Simulation summary

SrCuZnGe2, (100) slab, ca. 9 Å thick, in the ordered crystal's own setting by DFT (r2SCAN) -> mean density of states in a window of roughly ±0.2 eV centred on EF 0.417 states/eV per atom
CrMnIrSi(110) surface (space group F-43m, no. 216), 4.1 Å slab by DFT (PBEsol) -> mean density of states in a window of roughly ±0.2 eV centred on EF 1.012 states/eV per atom, spin polarization P close to the Fermi level 6.38 %, max. atomic spin moment ms 3.840 μB
VNiGa (space group P63/mmc, no. 194) by DFT-LDA -> mean density of states in a window of roughly ±0.2 eV centred on EF 1.031 states/eV per atom
NbPd2 (space group Immm, no. 71) by DFT (r2SCAN) -> mean density of states in a window of roughly ±0.2 eV centred on EF 0.589 states/eV per atom, average electron speed at the Fermi level 5.709 10⁵ m/s
NiHfAs2, (100) slab, slab thickness of about 10 Å, indexed in the ordered cell, As atoms nearest the surface replaced with Sb by DFT (r2SCAN) -> mean density of states in a window of roughly ±0.2 eV centred on EF 0.626 states/eV per atom
LaIrIn2(010) surface (space group Cmcm, no. 63), 10.2 Å slab by r²SCAN+SOC -> mean density of states in a window of roughly ±0.2 eV centred on EF 0.589 states/eV per atom
BaPtAl2(001) surface (space group Cmcm, no. 63), 14.6 Å slab by rev-vdW-DF2 -> mean density of states in a window of roughly ±0.2 eV centred on EF 0.648 states/eV per atom
ScTi2Fe3(101) surface (space group P4/mmm, no. 123), 11.2 Å slab by optPBE-vdW -> mean density of states in a window of roughly ±0.2 eV centred on EF 0.746 states/eV per atom, spin polarization P close to the Fermi level -27.40 %, max. atomic spin moment ms 2.481 μB
YMn2Ga4(101) surface (space group I4/mmm, no. 139), 4.0 Å slab by DFT (PBEsol) -> mean density of states in a window of roughly ±0.2 eV centred on EF 1.002 states/eV per atom, spin polarization P close to the Fermi level -30.20 %, max. atomic spin moment ms 3.626 μB
thallium nickelate (TlNiO3) (space group Pnma, no. 62), (001)-oriented surface, 7.8 Å slab by DFT (PBEsol) -> mean density of states in a window of roughly ±0.2 eV centred on EF 0.369 states/eV per atom, spin polarization P close to the Fermi level -15.62 %, max. atomic spin moment ms 0.559 μB
La3Bi2S(11-20) surface (space group P-3m1, no. 164), 8.9 Å slab by r²SCAN+SOC -> mean density of states in a window of roughly ±0.2 eV centred on EF 0.408 states/eV per atom
CaPtPdIn(110) surface (space group F-43m, no. 216), 9.4 Å slab by DFT (PBEsol) -> mean density of states in a window of roughly ±0.2 eV centred on EF 0.346 states/eV per atom
PtAg3(100) surface (space group I4/mmm, no. 139), 4.0 Å slab by vdW-DF3-opt1 -> mean density of states in a window of roughly ±0.2 eV centred on EF 0.436 states/eV per atom
TaNbMoMn(110) surface (space group P4mm, no. 99), 11.0 Å slab by MS0 (remark: doubtful: the cells may be in different spin or electronic states, so their differences needn't come from the stated change) -> mean density of states in a window of roughly ±0.2 eV centred on EF 0.830 states/eV per atom
Pd5Au(100) surface (space group C2/m, no. 12), 4.5 Å slab by hybrid DFT (HSE06) -> mean density of states in a window of roughly ±0.2 eV centred on EF 1.019 states/eV per atom
L12 TiIr3 by r²SCAN+SOC -> mean density of states in a window of roughly ±0.2 eV centred on EF 0.645 states/eV per atom, average electron speed at the Fermi level 4.676 10⁵ m/s